{"compound": "Ag₃Sn₅P₆", "space_group": "I4̄3m, cubic", "system": "temperature: 600, bands: hse06, carriers: holes, doping: 19", "method": "strained cells' levels (r2SCAN, without spin-orbit coupling)", "hole deformation potential [eV]": 2.8}